Calculated properties

formula	space group	method	result
MnLi2F5	C2/c, monoclinic	r2SCAN+U	√⟨u_a²⟩ of F at 298 K 0.117 Å; RMS atomic displacement (F, b axis, 298 K) 0.105 Å; square root of the c-axis mean-square displacement (MSD) of F at 298 K 0.118 Å
Y3CuSiSe7	P63	r2SCAN	square root of the c-axis mean-square displacement (MSD) of Y at 298 K 0.106 Å; rms displacement of Y perpendicular to c at 298 K 0.094 Å; square root of the c-axis mean-square displacement (MSD) of Cu at 298 K 0.162 Å; rms displacement of Cu perpendicular to c at 298 K 0.098 Å; square root of the c-axis mean-square displacement (MSD) of Si at 298 K 0.079 Å; rms displacement of Si perpendicular to c at 298 K 0.090 Å
CsCaN3O6	R3, rhombohedral	r2SCAN	square root of the c-axis mean-square displacement (MSD) of Cs at 298 K 0.142 Å; rms displacement of Cs perpendicular to c at 298 K 0.145 Å; square root of the c-axis mean-square displacement (MSD) of Ca at 298 K 0.112 Å; rms displacement of Ca perpendicular to c at 298 K 0.116 Å; square root of the c-axis mean-square displacement (MSD) of N at 298 K 0.150 Å; rms displacement of N perpendicular to c at 298 K 0.146 Å
FeAgO4	P-1, triclinic	r2SCAN+U	√⟨u_a²⟩ of O at 298 K 0.108 Å; RMS atomic displacement (O, b axis, 298 K) 0.100 Å; square root of the c-axis mean-square displacement (MSD) of O at 298 K 0.106 Å
GaFe3Ge2	P6/mmm, hexagonal	r2SCAN	square root of the c-axis mean-square displacement (MSD) of Fe at 298 K 0.066 Å; rms displacement of Fe perpendicular to c at 298 K 0.061 Å; square root of the c-axis mean-square displacement (MSD) of Ga at 298 K 0.104 Å; rms displacement of Ga perpendicular to c at 298 K 0.067 Å; square root of the c-axis mean-square displacement (MSD) of Ge at 298 K 0.060 Å; rms displacement of Ge perpendicular to c at 298 K 0.085 Å
Y2TeO6	P212121, orthorhombic	r2SCAN	√⟨u_a²⟩ of Y at 298 K 0.066 Å; RMS atomic displacement (Y, b axis, 298 K) 0.066 Å; square root of the c-axis mean-square displacement (MSD) of Y at 298 K 0.066 Å; √⟨u_a²⟩ of Te at 298 K 0.055 Å; RMS atomic displacement (Te, b axis, 298 K) 0.056 Å; square root of the c-axis mean-square displacement (MSD) of Te at 298 K 0.056 Å
ScCu2O4	I41/a, tetragonal	r2SCAN	square root of the c-axis mean-square displacement (MSD) of Cu at 298 K 0.059 Å; rms displacement of Cu perpendicular to c at 298 K 0.066 Å; square root of the c-axis mean-square displacement (MSD) of Sc at 298 K 0.068 Å; rms displacement of Sc perpendicular to c at 298 K 0.067 Å; square root of the c-axis mean-square displacement (MSD) of O at 298 K 0.067 Å; rms displacement of O perpendicular to c at 298 K 0.076 Å
C12H12Ag2CoN8	P-421c, tetragonal	r2SCAN+rVV10	square root of the c-axis mean-square displacement (MSD) of Ag at 298 K 0.134 Å; rms displacement of Ag perpendicular to c at 298 K 0.146 Å; square root of the c-axis mean-square displacement (MSD) of Co at 298 K 0.130 Å; rms displacement of Co perpendicular to c at 298 K 0.111 Å; square root of the c-axis mean-square displacement (MSD) of C at 298 K 0.148 Å; rms displacement of C perpendicular to c at 298 K 0.145 Å
Sr2OTe	P4/nmm, tetragonal	r2SCAN+rVV10	square root of the c-axis mean-square displacement (MSD) of Sr at 298 K 0.111 Å; rms displacement of Sr perpendicular to c at 298 K 0.103 Å; square root of the c-axis mean-square displacement (MSD) of O at 298 K 0.095 Å; rms displacement of O perpendicular to c at 298 K 0.101 Å; square root of the c-axis mean-square displacement (MSD) of Te at 298 K 0.106 Å; rms displacement of Te perpendicular to c at 298 K 0.107 Å
Ag4BaTe3	P4/mmm, tetragonal	r2SCAN+rVV10	square root of the c-axis mean-square displacement (MSD) of Ag at 298 K 0.234 Å; rms displacement of Ag perpendicular to c at 298 K 0.201 Å; square root of the c-axis mean-square displacement (MSD) of Ba at 298 K 0.204 Å; rms displacement of Ba perpendicular to c at 298 K 0.128 Å; square root of the c-axis mean-square displacement (MSD) of Te at 298 K 0.145 Å; rms displacement of Te perpendicular to c at 298 K 0.183 Å
dysprosium orthotantalate (DyTaO4)	C2/c, monoclinic	r2SCAN	√⟨u_a²⟩ of O at 298 K 0.077 Å; RMS atomic displacement (O, b axis, 298 K) 0.075 Å; square root of the c-axis mean-square displacement (MSD) of O at 298 K 0.077 Å
Pd2GdSi2	I4/mmm, tetragonal	r2SCAN	square root of the c-axis mean-square displacement (MSD) of Gd at 298 K 0.076 Å; rms displacement of Gd perpendicular to c at 298 K 0.076 Å; square root of the c-axis mean-square displacement (MSD) of Pd at 298 K 0.081 Å; rms displacement of Pd perpendicular to c at 298 K 0.079 Å; square root of the c-axis mean-square displacement (MSD) of Si at 298 K 0.075 Å; rms displacement of Si perpendicular to c at 298 K 0.078 Å
RhNiTeO6	P42nm, tetragonal	r2SCAN+U	square root of the c-axis mean-square displacement (MSD) of Ni at 298 K 0.053 Å; rms displacement of Ni perpendicular to c at 298 K 0.062 Å; square root of the c-axis mean-square displacement (MSD) of Rh at 298 K 0.045 Å; rms displacement of Rh perpendicular to c at 298 K 0.049 Å; square root of the c-axis mean-square displacement (MSD) of Te at 298 K 0.046 Å; rms displacement of Te perpendicular to c at 298 K 0.050 Å
BiFeSe	Pbca	r2SCAN	√⟨u_a²⟩ of Bi at 298 K 0.096 Å; RMS atomic displacement (Bi, b axis, 298 K) 0.100 Å; square root of the c-axis mean-square displacement (MSD) of Bi at 298 K 0.101 Å; √⟨u_a²⟩ of Fe at 298 K 0.098 Å; RMS atomic displacement (Fe, b axis, 298 K) 0.098 Å; square root of the c-axis mean-square displacement (MSD) of Fe at 298 K 0.102 Å
TaHfLaO6	P-31c, trigonal	r2SCAN	square root of the c-axis mean-square displacement (MSD) of La at 298 K 0.070 Å; rms displacement of La perpendicular to c at 298 K 0.093 Å; square root of the c-axis mean-square displacement (MSD) of Hf at 298 K 0.087 Å; rms displacement of Hf perpendicular to c at 298 K 0.064 Å; square root of the c-axis mean-square displacement (MSD) of Ta at 298 K 0.080 Å; rms displacement of Ta perpendicular to c at 298 K 0.062 Å
AlMnCu2Se4	I-4, tetragonal	r2SCAN	square root of the c-axis mean-square displacement (MSD) of Se at 298 K 0.108 Å; rms displacement of Se perpendicular to c at 298 K 0.108 Å